Calculated properties

r²SCAN gives the Rb$_{2}$PtH$_{4}$ (101) surface (#136) an ionization potential of 4.34 eV.
HSE06 predicts that Gd$_{2}$UO$_{6}$ (#164) has a calculated band gap of 3.22 eV.
r²SCAN predicts that the cobalt monoboride (121) surface (#63) has a work function of 4.95 eV.
r2SCAN+rVV10 predicts that SrIrSb (#62) has a density of 9.62 g/cm³, an energy above competing phases of 128 meV/atom, a cohesive energy of 4.78 eV/atom and a states at Fermi level of 0.53 per eV per atom.
HSE06 predicts that rhombohedral BaTh2C2N6 (R-3m) has a calculated least direct gap of 3.21 eV and a calculated band gap with spin-orbit coupling of 2.91 eV.
B3LYP gives YPt$_{7}$O$_{15}$F (#146) a volume of 10.7 Å³ per atom.
r²SCAN gives SrScGaGeO$_{6}$ (#14) a net moment of 0.00 μB per atom.
r²SCAN gives the KBaHfWO$_{5}$N (110) surface (#44) a surface energy of 1.21 J/m².
r²SCAN predicts that the LuHf$_{2}$B$_{6}$ (10$\bar{1}$2) surface (#166) has a work function of 3.68 eV.
r²SCAN predicts that the TaGa (111) surface (#63) has a surface energy of 1.73 J/m².
r²SCAN gives Tl$_{9}$GaTi$_{3}$O$_{12}$ (#1) a net moment of 0.00 μB per atom.
the study of a defect in HSE06 (with r2SCAN's lattice and size correction) predicts that substitutional Ta on the Hf site in BeAu$_{2}$HfTe$_{4}$ (#111) has a Ta's donor level below the conduction-band bottom, by HSE06 of 0.51 eV and a defect's deepest level by HSE06, from the nearer band edge of 0.51 eV.
r²SCAN gives YHfBe$_{2}$Si$_{2}$ (#164) a bulk modulus of 122 GPa.
r²SCAN predicts that V$_{2}$Pt$_{2}$C (#164) (no spin) has an energy of formation of -0.57 eV per atom.
rev-vdW-DF2 gives Cs$_{2}$Th$_{2}$As$_{3}$ (#166) a depth of a free layer's highest filled level below the vacuum's of 2.32 eV, a step in the vacuum level across a free layer of 0.00 eV, a calculated excess of a free layer's band gap over the crystal's of 0.00 eV, a net moment of a free layer of 0 μB per nm² and an exfoliation energy of 14.4 meV/Å².
r²SCAN predicts that the ZnAu$_{2}$GeO$_{4}$ (103) surface (#122) has a surface energy of 0.98 J/m².
r2SCAN+U gives Nb9Cu6Pb6O (Immm) a net moment of 0.00 μB per atom.
DD-RSH-CAM with spin-orbit coupling predicts that berndtite (tin disulfide) (#164) has a calculated excess of the least direct gap over the band gap by DD-RSH-CAM of 0.44 eV.
derived from a search for surface states (r2SCAN) predicts that chalcopyrite copper aluminum disulfide (remark: may differ on a face or cut of like energy) has a share of the crystal's semilocal gap that the face keeps of 96 %.
G0W0@r2SCAN predicts that MgSb2O6 (P42/mnm) has a calculated excess of the least direct gap over the band gap by G0W0, before the exciton of 0.00 eV.
r²SCAN predicts that Cu$_{4}$In$_{4}$PTe$_{7}$ (#216) has a bulk modulus of 52 GPa.
r2SCAN+rVV10 gives NaLiMg4Al10Te20 (I-4) a net moment of 0.00 μB per atom.
r²SCAN gives NaY$_{11}$Zr$_{3}$TcO$_{24}$ (#1) a volume of 14.4 Å³ per atom.
r²SCAN gives ZrTc4Ge2 (Cmmm) an energy of formation of -0.31 eV per atom.